Computed values

formula, space group, system, method, remark, result
cubic HfRu2Sn, No. 225, at the lattice parameters of TiRu2Sn, WC, -, N(E) within ~0.2 eV of E_F 0.101 states/eV per atom
tetragonal MgTiPt6, No. 123, -, r2SCAN+SOC, -, N(E) within ~0.2 eV of E_F 0.638 states/eV per atom
YNiAl, P-62m, -, rev-vdW-DF2, -, N(E) within ~0.2 eV of E_F 0.793 states/eV per atom
BaGa, Imma, -, SCAN, -, N(E) within ~0.2 eV of E_F 0.636 states/eV per atom; average v_F 4.343 10⁵ m/s
orthorhombic Ag2In, No. 59, -, mBEEF, -, N(E) within ~0.2 eV of E_F 0.262 states/eV per atom
orthorhombic TiNb2RuN2, No. 44, at the lattice parameters of TiMo2RuN2, DFT (r2SCAN), -, N(E) within ~0.2 eV of E_F 0.434 states/eV per atom; orientationally averaged unscreened plasma frequency 3.075 eV; direction-averaged ρλ 16.85 10⁻¹⁶ Ω m²
tetragonal ZrAuGa2, No. 123, -, SCAN, -, N(E) within ~0.2 eV of E_F 0.324 states/eV per atom; average v_F 7.182 10⁵ m/s
tetragonal YTiInAl, No. 99, -, DFT (LDA), not the ground state, N(E) within ~0.2 eV of E_F 0.961 states/eV per atom; average v_F 2.338 10⁵ m/s; spin polarization near the Fermi level -0.66 %; largest on-site spin moment 0.301 μ_B